Simulation summary

Task: estimate the HISS result for a (112̄0) slab of AlInPSb (P3m1) (d_slab = 6.3 Å).
Answer: ionization potential 5.64 eV